Task: estimate the r2SCAN result for the (110) surface of AuCu [Pm-3m] (4.3 Å film) (remark: doubtful).
Answer: density of states within about 0.2 eV of the Fermi level 0.360 states/eV per atom

Task: estimate the r2SCAN result for Ag8Rh(001) [I4/mmm] (8.1 Å film) (remark: doubtful).
Answer: density of states within about 0.2 eV of the Fermi level 0.293 states/eV per atom

Q: What does r2SCAN+SOC give for the (010) surface of Sc3Hf2ZrN6 [C2/m] (9.5 Å film)?
A: The density of states within about 0.2 eV of the Fermi level is 0.475 states/eV per atom.

Task: estimate the LDA result for Mo2S6Ti [Cm].
Answer: density of states within about 0.2 eV of the Fermi level 0.372 states/eV per atom